[revPBE] rhombohedral yttrium aluminum gallium oxide Y2AlGaO6 [R-3, #148] (remark: doubtful: it includes the strain energy of another functional's geometry): enthalpy of mixing ΔH_mix from the R-3c end members YAlO3 and YGaO3 = 3.158 meV atom⁻¹